DFT results

compound & space group & functional & shear modulus [GPa] & Young's modulus of elasticity [GPa] \\
\hline
CsCuZrS₃ & Cmcm, no. 63 & DFT (r2SCAN) & 29 & 71 \\
Ti3ZnGa6 & Cmmm & DFT (r2SCAN) & 71 & 176 \\
TiCoGa & Pnma, no. 62 & DFT (PBE) & 30.7 & 86 \\
WBe₃B₂ & P6/mmm, no. 191 & DFT (r2SCAN) & 159 & 388 \\